First-principles data

Sr2AlTaO6 (C2/m)
functional: PET-OMat-S (machine-learned potential)
volume per atom: 12.1 Å^3/atom